{"formula": "m-HfO2", "case": "iridium atom occupying a hafnium lattice site (Ir_Hf), total spin moment of 0 μB in the -1 charge state and 1 μB in the -2 charge state", "xc": "HSE06", "remark": "a lower electronic state was found; one charge is never the lowest (negative U); the carrier changes its orbital on the way; one vibration describes it poorly; the host also self-traps holes; from an extrapolated curve; such barriers missed their lab check, and real ones can be far lower", "classical hole capture barrier at charge -2 from the configuration coordinate diagram [eV]": 1.40, "Marcus activation energy for hole capture by the defect in charge state -2 [eV]": 0.48}
{"formula": "β-Si3N4", "sg": "P63/m", "case": "Si on N's site, on the N site with 3 Si neighbours at a mean 1.74 Å, net spin 1 μB at charge 0 and 0 μB at charge -1, in a metastable form at charge 0", "xc": "HISS", "remark": "one charge is never the lowest (negative U); such barriers missed their lab check, and real ones can be far lower", "classical activation energy for electron capture at charge 0, from the CC diagram [eV]": 1.90, "E_b (Marcus), electron capture, q = 0 [eV]": 1.21, "Marcus activation energy for hole capture by the defect in charge state -1 [eV]": 0.97}
{"formula": "α-Al2O3", "sg": "R-3c", "case": "Os on Al's site, net spin 1 μB at charge 0 and 0 μB at charge -1", "xc": "r2SCAN", "remark": "such barriers missed their lab check, and real ones can be far lower", "classical activation energy for electron capture at charge 0, from the CC diagram [eV]": 0.89, "E_b (Marcus), electron capture, q = 0 [eV]": 0.77, "Marcus activation energy for hole capture by the defect in charge state -1 [eV]": 2.19}
{"formula": "monoclinic InGaZnO4", "sg": "P2/m, No. 10", "case": "nitrogen atom occupying an oxygen lattice site (N_O), ordered cation arrangement, O site bonded to 3 In and 1 Zn at 2.12 Å on average, net magnetization 0 μB (q = +5), 1 μB (q = +4)", "xc": "r2SCAN", "remark": "it has rearranged away from the named sites; a lower electronic state was found; an unsure charge correction; one charge would lose its carrier to a band; from an extrapolated curve; such barriers missed their lab check, and real ones can be far lower", "classical activation energy for electron capture at charge +5, from the CC diagram [eV]": 0.23}
{"formula": "monoclinic Ga2O3", "case": "vacancy–hydrogen defect pair (V_O–H_i), at the O site with 4 Ga neighbors (average distance 2.01 Å), spin moment 0 μB in the +3 charge state and 1 μB in the +2 charge state, with the +2 charge state in a metastable structure", "xc": "HISS", "remark": "one charge is never the lowest (negative U); the pair isn't bound at some charges; from an extrapolated curve; such barriers missed their lab check, and real ones can be far lower", "classical activation energy for electron capture at charge +3, from the CC diagram [eV]": 0.00, "E_b (Marcus), electron capture, q = +3 [eV]": 0.01}
{"formula": "4H-SiC", "sg": "P6_3mc, No. 186", "case": "boron–vacancy defect pair (B_Si–V_C), on the hexagonal site of C and the quasi-cubic site of Si, magnetic moment 0 μB at charge +1 and 1 μB at charge 0, metastable configuration at charge +1", "xc": "DD-r2SCAN", "remark": "from an extrapolated curve; such barriers missed their lab check, and real ones can be far lower", "classical activation energy for electron capture at charge +1, from the CC diagram [eV]": 0.69}
{"formula": "monoclinic ZrO2", "sg": "P2_1/c, No. 14", "case": "calcium atom occupying a zirconium lattice site (Ca_Zr), total spin moment of 1 μB in the -1 charge state and 0 μB in the -2 charge state", "xc": "HSE06", "remark": "one charge is never the lowest (negative U); the carrier changes its orbital on the way; such barriers missed their lab check, and real ones can be far lower", "classical activation energy for electron capture at charge -1, from the CC diagram [eV]": 1.95}
{"formula": "wurtzite GaN", "sg": "P63mc", "case": "Sn on Ga's site next to a vacancy of Ga, net spin 2 μB at charge 0 and 1 μB at charge -1", "xc": "DD-r2SCAN", "remark": "from an extrapolated curve; such barriers missed their lab check, and real ones can be far lower", "classical activation energy for electron capture at charge 0, from the CC diagram [eV]": 0.60, "classical hole capture barrier at charge -1 from the configuration coordinate diagram [eV]": 0.68}